First-principles data

Ti3TaNb2W3Al3 [Imm2], (001) plane strained biaxially by +1%; r2SCAN (remark: without LO-TO splitting); highest Γ-point phonon frequency 342 cm^-1
MnRhTe [F-43m]; optB88-vdW; mean atomic volume 20 Å³ per atom